gaseous OsH3, name: osmium trihydride by binary-encounter-Bethe (BEB) theory on Hartree-Fock orbitals with an ωB97M-V threshold (remark: not checked against measurements; Hartree-Fock's electronic state may differ from DFT's) -> Maxwellian electron-impact ionization rate coefficient at T_e = 2 eV 3.3e-16 m³/s, Maxwellian electron-impact ionization rate coefficient at T_e = 3 eV 2.4e-15 m³/s, Maxwellian electron-impact ionization rate coefficient at T_e = 5 eV 1.4e-14 m³/s, Maxwellian electron-impact ionization rate coefficient at T_e = 10 eV 6.4e-14 m³/s
gaseous GaCl3(py), name: trichloro(pyridine)gallium by binary-encounter-Bethe (BEB) theory on Hartree-Fock orbitals with an ωB97M-V threshold (remark: not checked against measurements) -> Maxwellian electron-impact ionization rate coefficient at T_e = 2 eV 3.7e-16 m³/s, Maxwellian electron-impact ionization rate coefficient at T_e = 3 eV 3.6e-15 m³/s, Maxwellian electron-impact ionization rate coefficient at T_e = 5 eV 2.7e-14 m³/s, Maxwellian electron-impact ionization rate coefficient at T_e = 10 eV 1.5e-13 m³/s
gaseous Zn(nPr), name: propylzinc by binary-encounter-Bethe (BEB) theory on Hartree-Fock orbitals with an ωB97M-V threshold (remark: not checked against measurements) -> Maxwellian electron-impact ionization rate coefficient at T_e = 2 eV 8.2e-16 m³/s, Maxwellian electron-impact ionization rate coefficient at T_e = 3 eV 4.3e-15 m³/s, Maxwellian electron-impact ionization rate coefficient at T_e = 5 eV 2e-14 m³/s, Maxwellian electron-impact ionization rate coefficient at T_e = 10 eV 8.9e-14 m³/s
gaseous NCl2Br, name: bromodichloroamine by binary-encounter-Bethe (BEB) theory on Hartree-Fock orbitals with an ωB97M-V threshold (remark: not checked against measurements) -> Maxwellian electron-impact ionization rate coefficient at T_e = 2 eV 2.3e-16 m³/s, Maxwellian electron-impact ionization rate coefficient at T_e = 3 eV 2.1e-15 m³/s, Maxwellian electron-impact ionization rate coefficient at T_e = 5 eV 1.5e-14 m³/s, Maxwellian electron-impact ionization rate coefficient at T_e = 10 eV 7.9e-14 m³/s
gaseous PO, name: phosphorus monoxide by binary-encounter-Bethe (BEB) theory on Hartree-Fock orbitals with an ωB97M-V threshold (remark: not checked against measurements) -> Maxwellian electron-impact ionization rate coefficient at T_e = 2 eV 2e-16 m³/s, Maxwellian electron-impact ionization rate coefficient at T_e = 3 eV 1.2e-15 m³/s, Maxwellian electron-impact ionization rate coefficient at T_e = 5 eV 6.7e-15 m³/s, Maxwellian electron-impact ionization rate coefficient at T_e = 10 eV 3.2e-14 m³/s
gaseous MoCl4I, name: tetrachloroiodomolybdenum by binary-encounter-Bethe (BEB) theory on Hartree-Fock orbitals with an ωB97M-V threshold (remark: not checked against measurements; its ionization threshold is unsure; Hartree-Fock's electronic state may differ from DFT's) -> Maxwellian electron-impact ionization rate coefficient at T_e = 2 eV 4.3e-16 m³/s, Maxwellian electron-impact ionization rate coefficient at T_e = 3 eV 3.9e-15 m³/s, Maxwellian electron-impact ionization rate coefficient at T_e = 5 eV 2.7e-14 m³/s, Maxwellian electron-impact ionization rate coefficient at T_e = 10 eV 1.4e-13 m³/s
gaseous SiMe3(NC4H8), name: trimethyl(pyrrolidino)silane by binary-encounter-Bethe (BEB) theory on Hartree-Fock orbitals with an ωB97M-V threshold (remark: not checked against measurements) -> Maxwellian electron-impact ionization rate coefficient at T_e = 2 eV 6e-16 m³/s, Maxwellian electron-impact ionization rate coefficient at T_e = 3 eV 4.5e-15 m³/s, Maxwellian electron-impact ionization rate coefficient at T_e = 5 eV 2.9e-14 m³/s, Maxwellian electron-impact ionization rate coefficient at T_e = 10 eV 1.6e-13 m³/s
gaseous RhMe(CO)2, name: dicarbonyl(methyl)rhodium by binary-encounter-Bethe (BEB) theory on Hartree-Fock orbitals with an ωB97M-V threshold (remark: not checked against measurements; Hartree-Fock's electronic state may differ from DFT's) -> Maxwellian electron-impact ionization rate coefficient at T_e = 2 eV 4.2e-16 m³/s, Maxwellian electron-impact ionization rate coefficient at T_e = 3 eV 2.9e-15 m³/s, Maxwellian electron-impact ionization rate coefficient at T_e = 5 eV 1.7e-14 m³/s, Maxwellian electron-impact ionization rate coefficient at T_e = 10 eV 8.9e-14 m³/s
gaseous 4-CF3C6H4NH2, name: 4-(trifluoromethyl)aniline by binary-encounter-Bethe (BEB) theory on Hartree-Fock orbitals with an ωB97M-V threshold (remark: not checked against measurements) -> Maxwellian electron-impact ionization rate coefficient at T_e = 2 eV 5.2e-16 m³/s, Maxwellian electron-impact ionization rate coefficient at T_e = 3 eV 3.4e-15 m³/s, Maxwellian electron-impact ionization rate coefficient at T_e = 5 eV 2e-14 m³/s, Maxwellian electron-impact ionization rate coefficient at T_e = 10 eV 1e-13 m³/s
gaseous Sb(CF3)2, name: bis(trifluoromethyl)antimony by binary-encounter-Bethe (BEB) theory on Hartree-Fock orbitals with an ωB97M-V threshold (remark: not checked against measurements) -> Maxwellian electron-impact ionization rate coefficient at T_e = 2 eV 1.8e-16 m³/s, Maxwellian electron-impact ionization rate coefficient at T_e = 3 eV 1.4e-15 m³/s, Maxwellian electron-impact ionization rate coefficient at T_e = 5 eV 9.5e-15 m³/s, Maxwellian electron-impact ionization rate coefficient at T_e = 10 eV 5.7e-14 m³/s
gaseous SiH3(NMe2), name: (dimethylamino)silane by binary-encounter-Bethe (BEB) theory on Hartree-Fock orbitals with an ωB97M-V threshold (remark: not checked against measurements) -> Maxwellian electron-impact ionization rate coefficient at T_e = 2 eV 3.5e-16 m³/s, Maxwellian electron-impact ionization rate coefficient at T_e = 3 eV 2.5e-15 m³/s, Maxwellian electron-impact ionization rate coefficient at T_e = 5 eV 1.6e-14 m³/s, Maxwellian electron-impact ionization rate coefficient at T_e = 10 eV 8.2e-14 m³/s
gaseous HfF4(NMe3), name: tetrafluoro(trimethylamine)hafnium by binary-encounter-Bethe (BEB) theory on Hartree-Fock orbitals with an ωB97M-V threshold (remark: not checked against measurements; Hartree-Fock's electronic state may differ from DFT's) -> Maxwellian electron-impact ionization rate coefficient at T_e = 2 eV 8.7e-17 m³/s, Maxwellian electron-impact ionization rate coefficient at T_e = 3 eV 1.1e-15 m³/s, Maxwellian electron-impact ionization rate coefficient at T_e = 5 eV 1e-14 m³/s, Maxwellian electron-impact ionization rate coefficient at T_e = 10 eV 7.5e-14 m³/s
gaseous SiCl3(Me-amd), name: trichloro(N,N'-dimethylacetamidinato)silane by binary-encounter-Bethe (BEB) theory on Hartree-Fock orbitals with an ωB97M-V threshold (remark: not checked against measurements) -> Maxwellian electron-impact ionization rate coefficient at T_e = 2 eV 4.9e-16 m³/s, Maxwellian electron-impact ionization rate coefficient at T_e = 3 eV 4.3e-15 m³/s, Maxwellian electron-impact ionization rate coefficient at T_e = 5 eV 3e-14 m³/s, Maxwellian electron-impact ionization rate coefficient at T_e = 10 eV 1.6e-13 m³/s
gaseous ZnMe(nBu), name: butyl(methyl)zinc by binary-encounter-Bethe (BEB) theory on Hartree-Fock orbitals with an ωB97M-V threshold (remark: not checked against measurements) -> Maxwellian electron-impact ionization rate coefficient at T_e = 2 eV 3.9e-16 m³/s, Maxwellian electron-impact ionization rate coefficient at T_e = 3 eV 3.2e-15 m³/s, Maxwellian electron-impact ionization rate coefficient at T_e = 5 eV 2.1e-14 m³/s, Maxwellian electron-impact ionization rate coefficient at T_e = 10 eV 1.1e-13 m³/s
gaseous Co(NH2)(chd), name: amido(1,3-cyclohexadiene)cobalt by binary-encounter-Bethe (BEB) theory on Hartree-Fock orbitals with an ωB97M-V threshold (remark: not checked against measurements; its ionization threshold is unsure; Hartree-Fock's electronic state may differ from DFT's; a ground state's spin is unsure) -> Maxwellian electron-impact ionization rate coefficient at T_e = 2 eV 9e-16 m³/s, Maxwellian electron-impact ionization rate coefficient at T_e = 3 eV 5.2e-15 m³/s, Maxwellian electron-impact ionization rate coefficient at T_e = 5 eV 2.8e-14 m³/s, Maxwellian electron-impact ionization rate coefficient at T_e = 10 eV 1.3e-13 m³/s
gaseous BiBr3, name: bismuth tribromide by binary-encounter-Bethe (BEB) theory on Hartree-Fock orbitals with an ωB97M-V threshold (remark: not checked against measurements) -> Maxwellian electron-impact ionization rate coefficient at T_e = 2 eV 4.9e-16 m³/s, Maxwellian electron-impact ionization rate coefficient at T_e = 3 eV 4.3e-15 m³/s, Maxwellian electron-impact ionization rate coefficient at T_e = 5 eV 2.7e-14 m³/s, Maxwellian electron-impact ionization rate coefficient at T_e = 10 eV 1.3e-13 m³/s
gaseous InMe(iPr), name: isopropyl(methyl)indium by binary-encounter-Bethe (BEB) theory on Hartree-Fock orbitals with an ωB97M-V threshold (remark: not checked against measurements) -> Maxwellian electron-impact ionization rate coefficient at T_e = 2 eV 1.1e-15 m³/s, Maxwellian electron-impact ionization rate coefficient at T_e = 3 eV 5.6e-15 m³/s, Maxwellian electron-impact ionization rate coefficient at T_e = 5 eV 2.7e-14 m³/s, Maxwellian electron-impact ionization rate coefficient at T_e = 10 eV 1.2e-13 m³/s
gaseous Ir(C5Me5)(CO)2, name: dicarbonyl(pentamethylcyclopentadienyl)iridium by binary-encounter-Bethe (BEB) theory on Hartree-Fock orbitals with an ωB97M-V threshold (remark: not checked against measurements; Hartree-Fock's electronic state may differ from DFT's) -> Maxwellian electron-impact ionization rate coefficient at T_e = 2 eV 1.3e-15 m³/s, Maxwellian electron-impact ionization rate coefficient at T_e = 3 eV 7.8e-15 m³/s, Maxwellian electron-impact ionization rate coefficient at T_e = 5 eV 4.3e-14 m³/s, Maxwellian electron-impact ionization rate coefficient at T_e = 10 eV 2.2e-13 m³/s
gaseous InMe2(OSiMe3), name: dimethyl(trimethylsiloxo)indium by binary-encounter-Bethe (BEB) theory on Hartree-Fock orbitals with an ωB97M-V threshold (remark: not checked against measurements) -> Maxwellian electron-impact ionization rate coefficient at T_e = 2 eV 4.3e-16 m³/s, Maxwellian electron-impact ionization rate coefficient at T_e = 3 eV 3.8e-15 m³/s, Maxwellian electron-impact ionization rate coefficient at T_e = 5 eV 2.7e-14 m³/s, Maxwellian electron-impact ionization rate coefficient at T_e = 10 eV 1.5e-13 m³/s
gaseous SnCl3(OMe), name: trichloro(methoxo)tin by binary-encounter-Bethe (BEB) theory on Hartree-Fock orbitals with an ωB97M-V threshold (remark: not checked against measurements) -> Maxwellian electron-impact ionization rate coefficient at T_e = 2 eV 2.2e-16 m³/s, Maxwellian electron-impact ionization rate coefficient at T_e = 3 eV 2.3e-15 m³/s, Maxwellian electron-impact ionization rate coefficient at T_e = 5 eV 1.8e-14 m³/s, Maxwellian electron-impact ionization rate coefficient at T_e = 10 eV 1e-13 m³/s
gaseous MeSO3H, name: methanesulfonic acid by binary-encounter-Bethe (BEB) theory on Hartree-Fock orbitals with an ωB97M-V threshold (remark: not checked against measurements) -> Maxwellian electron-impact ionization rate coefficient at T_e = 2 eV 5.2e-17 m³/s, Maxwellian electron-impact ionization rate coefficient at T_e = 3 eV 6.5e-16 m³/s, Maxwellian electron-impact ionization rate coefficient at T_e = 5 eV 6.2e-15 m³/s, Maxwellian electron-impact ionization rate coefficient at T_e = 10 eV 4.4e-14 m³/s
gaseous TiF4(PMe3), name: tetrafluoro(trimethylphosphine)titanium by binary-encounter-Bethe (BEB) theory on Hartree-Fock orbitals with an ωB97M-V threshold (remark: not checked against measurements; Hartree-Fock's electronic state may differ from DFT's) -> Maxwellian electron-impact ionization rate coefficient at T_e = 2 eV 1.8e-16 m³/s, Maxwellian electron-impact ionization rate coefficient at T_e = 3 eV 1.7e-15 m³/s, Maxwellian electron-impact ionization rate coefficient at T_e = 5 eV 1.4e-14 m³/s, Maxwellian electron-impact ionization rate coefficient at T_e = 10 eV 8.9e-14 m³/s
gaseous CaF, name: calcium monofluoride by binary-encounter-Bethe (BEB) theory on Hartree-Fock orbitals with an ωB97M-V threshold (remark: not checked against measurements) -> Maxwellian electron-impact ionization rate coefficient at T_e = 2 eV 2.8e-15 m³/s, Maxwellian electron-impact ionization rate coefficient at T_e = 3 eV 9.5e-15 m³/s, Maxwellian electron-impact ionization rate coefficient at T_e = 5 eV 2.8e-14 m³/s, Maxwellian electron-impact ionization rate coefficient at T_e = 10 eV 7.2e-14 m³/s
gaseous TeF, name: tellurium monofluoride by binary-encounter-Bethe (BEB) theory on Hartree-Fock orbitals with an ωB97M-V threshold (remark: not checked against measurements) -> Maxwellian electron-impact ionization rate coefficient at T_e = 2 eV 3.2e-16 m³/s, Maxwellian electron-impact ionization rate coefficient at T_e = 3 eV 2.1e-15 m³/s, Maxwellian electron-impact ionization rate coefficient at T_e = 5 eV 1.1e-14 m³/s, Maxwellian electron-impact ionization rate coefficient at T_e = 10 eV 4.6e-14 m³/s
gaseous BH(OtBu), name: (tert-butoxo)hydridoboron by binary-encounter-Bethe (BEB) theory on Hartree-Fock orbitals with an ωB97M-V threshold (remark: not checked against measurements) -> Maxwellian electron-impact ionization rate coefficient at T_e = 2 eV 4.5e-16 m³/s, Maxwellian electron-impact ionization rate coefficient at T_e = 3 eV 2.7e-15 m³/s, Maxwellian electron-impact ionization rate coefficient at T_e = 5 eV 1.6e-14 m³/s, Maxwellian electron-impact ionization rate coefficient at T_e = 10 eV 8.7e-14 m³/s
gaseous BHCl, name: chlorohydridoboron by binary-encounter-Bethe (BEB) theory on Hartree-Fock orbitals with an ωB97M-V threshold (remark: not checked against measurements) -> Maxwellian electron-impact ionization rate coefficient at T_e = 2 eV 2.1e-16 m³/s, Maxwellian electron-impact ionization rate coefficient at T_e = 3 eV 1.4e-15 m³/s, Maxwellian electron-impact ionization rate coefficient at T_e = 5 eV 8.2e-15 m³/s, Maxwellian electron-impact ionization rate coefficient at T_e = 10 eV 4.1e-14 m³/s
gaseous SeMe(NHMe), name: methyl(methylamido)selenium by binary-encounter-Bethe (BEB) theory on Hartree-Fock orbitals with an ωB97M-V threshold (remark: not checked against measurements) -> Maxwellian electron-impact ionization rate coefficient at T_e = 2 eV 5.7e-16 m³/s, Maxwellian electron-impact ionization rate coefficient at T_e = 3 eV 3.7e-15 m³/s, Maxwellian electron-impact ionization rate coefficient at T_e = 5 eV 2e-14 m³/s, Maxwellian electron-impact ionization rate coefficient at T_e = 10 eV 9.2e-14 m³/s
gaseous SiH2(NHMe2), name: (dimethylamine)dihydridosilicon by binary-encounter-Bethe (BEB) theory on Hartree-Fock orbitals with an ωB97M-V threshold (remark: not checked against measurements) -> Maxwellian electron-impact ionization rate coefficient at T_e = 2 eV 1.2e-15 m³/s, Maxwellian electron-impact ionization rate coefficient at T_e = 3 eV 6.1e-15 m³/s, Maxwellian electron-impact ionization rate coefficient at T_e = 5 eV 2.7e-14 m³/s, Maxwellian electron-impact ionization rate coefficient at T_e = 10 eV 1.1e-13 m³/s
gaseous BiF4, name: bismuth tetrafluoride by binary-encounter-Bethe (BEB) theory on Hartree-Fock orbitals with an ωB97M-V threshold (remark: not checked against measurements; its ionization threshold is unsure) -> Maxwellian electron-impact ionization rate coefficient at T_e = 2 eV 1.8e-17 m³/s, Maxwellian electron-impact ionization rate coefficient at T_e = 3 eV 2.6e-16 m³/s, Maxwellian electron-impact ionization rate coefficient at T_e = 5 eV 3e-15 m³/s, Maxwellian electron-impact ionization rate coefficient at T_e = 10 eV 2.6e-14 m³/s
gaseous IrMe, name: methyliridium by binary-encounter-Bethe (BEB) theory on Hartree-Fock orbitals with an ωB97M-V threshold (remark: not checked against measurements; Hartree-Fock's electronic state may differ from DFT's) -> Maxwellian electron-impact ionization rate coefficient at T_e = 2 eV 4.9e-16 m³/s, Maxwellian electron-impact ionization rate coefficient at T_e = 3 eV 3.2e-15 m³/s, Maxwellian electron-impact ionization rate coefficient at T_e = 5 eV 1.7e-14 m³/s, Maxwellian electron-impact ionization rate coefficient at T_e = 10 eV 7.7e-14 m³/s
gaseous GeMe(NH2), name: amido(methyl)germanium by binary-encounter-Bethe (BEB) theory on Hartree-Fock orbitals with an ωB97M-V threshold (remark: not checked against measurements) -> Maxwellian electron-impact ionization rate coefficient at T_e = 2 eV 5e-16 m³/s, Maxwellian electron-impact ionization rate coefficient at T_e = 3 eV 3.1e-15 m³/s, Maxwellian electron-impact ionization rate coefficient at T_e = 5 eV 1.7e-14 m³/s, Maxwellian electron-impact ionization rate coefficient at T_e = 10 eV 7.4e-14 m³/s
gaseous Pb(OH)3, name: trihydroxolead by binary-encounter-Bethe (BEB) theory on Hartree-Fock orbitals with an ωB97M-V threshold (remark: not checked against measurements; too low, as an outer core shell is left out) -> Maxwellian electron-impact ionization rate coefficient at T_e = 2 eV 1.3e-16 m³/s, Maxwellian electron-impact ionization rate coefficient at T_e = 3 eV 1.2e-15 m³/s, Maxwellian electron-impact ionization rate coefficient at T_e = 5 eV 8.8e-15 m³/s, Maxwellian electron-impact ionization rate coefficient at T_e = 10 eV 5.1e-14 m³/s